Calculated properties

Compound	Symmetry	System	Theory	Remark	Result
beta-Si3N4	P63/m	P on Si's site, charge +1, atom: N with 1 P at 1.65 Å and 2 Si at 1.78 Å, 1.7 Å from the defect	PBEsol ΔSCF on r²SCAN geometries	such values missed their lab check	core-level N 1s binding-energy shift (relative to the same site in the perfect crystal) 1.37 eV; core-level N 1s binding-energy shift (relative to the mean over N's sites in the perfect crystal) 1.08 eV
gaseous Y(vinyl)Cl2	-	-	PBE0-D3(BJ)	-	dipole moment 3.33 D; HOMO energy -7.84 eV; computed HOMO-LUMO gap 5.62 eV; zero-point energy 110.1 kJ/mol; standard entropy at 298 K 383 J/(mol K); harmonic wavenumber of the strongest infrared band 380 cm-1